Simulation summary

Compound; System; Theory; Remark; Result
α-cristobalite SiO₂(101) surface with 4.9 single silanol groups per nm²; "Si atom (in C3H9O4Si; bonded to 2 O and C, and to O of the surface) of the adsorbed product of the step O-SiMe2(OMe)* + O3 → O-SiMe(OMe)(OOOMe)* (earlier: SiMe2(OMe)2 binds at O-H and loses OMe as MeOH), coverage 0.61 per nm²"; r2SCAN ΔSCF on r2SCAN+rVV10 geometries; "not checked against measurements; the product may have lower forms"; "core-level Si 2p3/2 binding-energy shift (relative to Si bonded to 2 O and 2 C in gaseous SiMe2(OMe)2) 1.31 eV; initial-state part of the Si 2p3/2 shift (relative to Si bonded to 2 O and 2 C in gaseous SiMe2(OMe)2) 1.86 eV; final-state (screening) part of the Si 2p3/2 shift (relative to Si bonded to 2 O and 2 C in gaseous SiMe2(OMe)2) -0.55 eV"
bare Cu(111); "Si atom (in a molecule with no bond to the surface; bonded to C and 3 Cl) of intact adsorbed Si(nPr)Cl3, coverage 1.14 per nm²"; r2SCAN ΔSCF on r2SCAN+rVV10 geometries; "not checked against measurements; at best metastable, as a reacted form is lower; a charge-transfer final state, so the main line may lie higher"; "core-level Si 2p3/2 binding-energy shift (relative to Si bonded to C and 3 Cl in gaseous Si(nPr)Cl3, after adding the adsorbate-free surface's work function) -1.09 eV; final-state (screening) part of the Si 2p3/2 shift (relative to Si bonded to C and 3 Cl in gaseous Si(nPr)Cl3, after adding the adsorbate-free surface's work function) -1.81 eV"